We ran HSE06 on r2SCAN geometries on a Zn atom (bonded to 4 O; 3.63 Å from the defect) at interstitial H (charge -1; as H on metal; nearest metals Zn at 1.7 Å, Zn at 1.8 Å, Zn at 1.9 Å, Zn at 2.6 Å and Zn at 3.3 Å) in amorphous gallium-zinc oxide (1:2 Ga:Zn) (remark: such values missed their lab check; a learned potential made the glass; usually not the lowest form at this charge; the sign means little, as η is near 1) and found that its quadrupole coupling C_Q of ⁶⁷Zn is -20.3 MHz. We ran HSE06 on r2SCAN geometries on a Zn atom (bonded to 3 O and 1 H; to 4 O without the defect; 1.73 Å from the defect) at an O vacancy holding two H (charge 0; as two H on metals; the missing O was bonded to 2 In and 2 Zn; nearest metals In at 2.1 Å, Zn at 2.2 Å, Zn at 2.4 Å, In at 2.8 Å and Zn at 3.0 Å) in amorphous indium-zinc oxide (1:2 In:Zn) (remark: such values missed their lab check; a learned potential made the glass; includes a lasting rearrangement of the glass) and found that its quadrupole coupling C_Q of ⁶⁷Zn is -16.0 MHz. We ran LAK on r2SCAN geometries on a Zn atom (bonded to 4 O at 1.91 to 2.04 Å) in amorphous gallium-zinc oxide (1:5 Ga:Zn) (quenched structure 5, no defects) (remark: such values missed their lab check; a learned potential made the glass; the sign means little, as η is near 1) and found that its quadrupole coupling C_Q of ⁶⁷Zn is 20.2 MHz.